First-principles data

When Nb3Mo3RuIr in #25 is calculated with PET-OMat-S (machine-learned potential), the formation enthalpy is -0.17 eV/atom.
We ran PET-MAD-S 1.6 (machine-learned potential) on ordered MgS0.6Te0.4 in #44 and found that its formation enthalpy is -1.40 eV/atom.
We ran PBEsol+D3 on CaAs2S4 in R-3m and found that its formation enthalpy is -0.80 eV/atom.
When HfZrW2Ge2 in #107 is calculated with r2SCAN+SOC, the formation enthalpy is -0.47 eV/atom.
We ran HSE06 on ZrRu6P4 in #187 (remark: doubtful: it includes the strain energy of another functional's geometry) and found that its formation enthalpy is -0.94 eV/atom.
When Sn3H12GaN in #160 is calculated with vdW-DF-cx (remark: doubtful: it includes the strain energy of another functional's geometry), the formation enthalpy is 0.24 eV/atom.
We ran HSE06 on Nb3VSi2C2 in #156 (remark: doubtful: it includes the strain energy of another functional's geometry) and found that its formation enthalpy is -0.65 eV/atom.
We ran r2SCAN+rVV10 on ordered Sn0.125Ge0.125Si0.75 in #8 and found that its formation enthalpy is 0.07 eV/atom.
We ran MS2 on Sc2TiAlN in #123 and found that its formation enthalpy is -1.04 eV/atom.
When FeHfF6 in #166 is calculated with PBEsol, the formation enthalpy is -3.03 eV/atom.
We ran optB86b-vdW on Li2Mg2AlGaO6 in #5 (remark: doubtful: it includes the strain energy of another functional's geometry) and found that its formation enthalpy is -2.67 eV/atom.
We ran MACE-MPA-0 (machine-learned potential) on Cu2MgI4 in #121 and found that its formation enthalpy is -0.66 eV/atom.
When ScHf4N4 in I4/m is calculated with PET-OMat-S (machine-learned potential), the formation enthalpy is -1.68 eV/atom.
We ran rev-vdW-DF2 on RbYSeTe in #160 and found that its formation enthalpy is -1.61 eV/atom.
When Ta4FeCo in I422 is calculated with PET-OMat-S (machine-learned potential), the formation enthalpy is -0.18 eV/atom.
We ran PBEsol on In3AlAs3N in #160 and found that its formation enthalpy is -0.14 eV/atom.